Simulation summary

Formula  Symmetry  Case  Theory  Remark  Result
RuAl  Pm-3m  randomly placed Al vacancies, 6.1 per 100 lattice sites, or 12% of the Al sites, begun with parallel moments, atoms at rest, averaged over directions  PBEsol + Kubo-Greenwood  relaxed without spin  residual electrical resistivity of the up-spin subband alone (initial moments taken as spin up) 78 μΩ·cm; spin-down residual resistivity (spin antiparallel to the initial moments) 78 μΩ·cm
interfacial Ga in the Cu(111)/Ta-TaN(0001) coincidence interface (Ta-terminated TaN, WC structure type)  -  Cu replaced by a solute atom 1.1 Å from the interface, coverage one solute per 0.66 nm², 4 and 3 surface cells matched, relative rotation 30°, TaN strained -0.6% and -0.6%  r2SCAN meta-GGA  not checked against measurements; an idealized interface, with no sites tried inside the TaN  energy of the segregated solute minus that of the solute on a substitutional site in bulk Cu -0.24 eV